According to DFT (r2SCAN), SmCr2B6 [Immm] has a bulk modulus B0 of 205 GPa.
At the r²SCAN+rVV10 level, C14H18CuMo4N10O13 [P-1] shows a bulk modulus B0 of 32 GPa.
According to DFT (r2SCAN), Sc4RuPd2In [R-3m] has a bulk modulus B0 of 109 GPa.
According to r²SCAN+rVV10, Ta2WTe6 [C2/m] has a bulk modulus B0 of 40 GPa.
According to DFT (r2SCAN), Ca3Ag2Sn4 [C2/m] has a bulk modulus B0 of 50 GPa.
At the r²SCAN+U level, FeIn2TiO6 [P1] shows a bulk modulus B0 of 169 GPa.
According to DFT (r2SCAN), LaMg2Si2 [P4/mmm] has a bulk modulus B0 of 69 GPa.
At the DFT (r2SCAN) level, Sr3Mg2In4 [C2/m] shows a bulk modulus B0 of 32 GPa.